At the optB86b-vdW level, monoclinic NbTe2 [C2/m] shows a density of states N(E) averaged over approximately EF ± 0.2 eV of 0.418 states/eV per atom.
According to DFT-PBE, CaCu2Si2 [I4/mmm] has a density of states N(E) averaged over approximately EF ± 0.2 eV of 0.306 states/eV per atom.
According to DFT-r2SCAN, B2 lanthanum monotelluride has a density of states N(E) averaged over approximately EF ± 0.2 eV of 0.994 states/eV per atom, a mean Fermi velocity ⟨vF⟩ of 3.844 10⁵ m/s, a G_VRH of 27.79 GPa, an aggregate Young's modulus Y (VRH) of 72.31 GPa, an energy difference ΔE vs. the rock salt (B1) structure of 163.5 meV atom⁻¹ and a ν (Hill average) of 0.301.
According to DFT-r2SCAN, CoPd2Ni [Pmm2] has a density of states N(E) averaged over approximately EF ± 0.2 eV of 0.827 states/eV per atom, a mean Fermi velocity ⟨vF⟩ of 3.543 10⁵ m/s, a spin polarisation of the electronic states near the Fermi level of -70.86 % and a maximum local spin moment of 2.181 μ_B.